DFT results

With PET-MAD-S 1.6 (machine-learned potential), we obtain for hexagonal TiWN2 in #187 (P-6m2 order with 25% unlike pairs) a total energy with respect to the P-6m2 configuration with 8% unlike-atom pairs of -147.0 meV/atom.